Computed values

Formula; Symmetry; Theory; Valence-band spin splitting [meV]; Linear-in-k valence-band spin-splitting parameter [eV Å]; Conduction band spin-splitting energy [meV]; CB spin-splitting coefficient α [eV Å]
PbGaF5; I4/m; r2SCAN with spin–orbit coupling; 0.00; 0.00; 0.00; 0.00